Computed values

Compound, Space group, Case, Functional, Remark, Result
monoclinic Cr3Mn3O8, "C2/m, monoclinic", "neutral Mn vacancy (4-fold site), supercell size: 28 atoms, reference: pure elements", TM, not the ground state; doubtful: it includes the strain energy of another functional's geometry, defect formation energy 1.51 eV
orthorhombic PtNi4CuAl4, "Amm2, orthorhombic", -, PBEsol, -, atomic volume 12.1 Å³/atom
orthorhombic HfZr5Al6, "Ima2, orthorhombic", dopants on mutually distant sites, HISS, doubtful: it includes the strain energy of another functional's geometry, pair interaction energy (negative = attractive) 0.004 eV
rhombohedral ScI3, "R-3, rhombohedral", "two-dimensional (2D) nanosheet, 3L", vdW-DF2, -, ionisation energy 6.51 eV
tetragonal Fe4AlSi3, "P4/mmm, tetragonal", "neutral Al vacancy, supercell size: 32 atoms, reference: pure elements", r2SCAN, -, defect formation energy 3.04 eV
monoclinic ordered Mg0.125Cd0.625Hg0.25Te, "Pm, monoclinic", "neutral Te vacancy (site 5 of 8), 32 atoms per supercell", PBEsol, -, density of states within about 0.4 eV of the Fermi energy 0.221 states/eV per atom
Pd6NiIn5, Immm, "(001) surface, 12.9 Å film", r2SCAN+rVV10, -, density of states within about 0.2 eV of the Fermi energy 0.461 states/eV per atom
orthorhombic Sr5Pb3F, "Fmmm, orthorhombic", "neutral Pb vacancy (9-fold site), 36 atoms per supercell", r2SCAN+SOC, -, density of states within about 0.4 eV of the Fermi energy 0.411 states/eV per atom
hexagonal CaLa2Ag6, "P6/mmm, hexagonal", -, PET-OMat-S (machine-learned potential), -, single-crystal elastic constant C44 15.45 GPa; ν_VRH 0.367; isotropic aggregate VP 3.000 km s⁻¹; polycrystalline transverse sound velocity 1.373 km s⁻¹; θD^el 157.9 K
hexagonal ZrI3, "P63/mcm, hexagonal", "Te substituting for I, 16.7% Te substitution", r2SCAN+D3(BJ), doubtful, M_tot per cell 0.500 μB; largest local magnetic moment (spin contribution) 0.156 μB
Ga5Al3Se4S4, P3m1, "P substituting for S (site 1 of 4), 1 in 12", rVV10, doubtful, M_tot per cell 0.124 μB; largest local magnetic moment (spin contribution) 0.028 μB
HgBiAs, P3m1, -, r2SCAN+SOC, -, density of states within about 0.4 eV of the Fermi energy 0.260 states/eV per atom